Calculated properties

* orthorhombic (Pca2_1) Hf₀.₅Zr₀.₅O₂(001) ferroelectric capacitor with Ti-terminated TiN(111) electrodes at zero bias, 8 cation planes thick, ordered alloy, rock-salt TiN strained to fit the film, single domain, polarization counted from cubic fluorite, with Al in place of all the outermost cations and 1/2 O removed for each outermost cation at its top interface, polarized toward the top interface, at the interface that the polarization points away from: r2SCAN+rVV10 (remark: not checked against measurements; an interface reacted) areal density of Hf(film)–Ti(electrode) contacts 12.6 per nm², shortest contact distance between film Hf and electrode Ti atoms 2.93 Å, average Hf(film)–Ti(electrode) bond length 3.40 Å